DFT results

SevenNet-0 (machine-learned potential) predicts that Mg2ZrTiO6 in R3 (+3% biaxial strain in the (11-20) plane) has a volume of 11.6 Å³ per atom.

DFT-HSE06 predicts that rock salt InAs in Fm-3m has a density of states within about 0.2 eV of the Fermi level of 0.455 states/eV per atom and a mean Fermi velocity of 9.410 10⁵ m/s.

PET-OMat-S (machine-learned potential) gives Cl5 Hf2 O1 in I4/mmm (+1% biaxial strain in the (001) plane) a volume of 28.2 Å³ per atom.

DFT-PBEsol predicts that Br6 In1 Sc1 in Fm-3m has a lowest optical phonon at the zone centre (negative if imaginary) of -47.25 cm⁻¹ and a birefringence (extraordinary less ordinary index) of 0.000.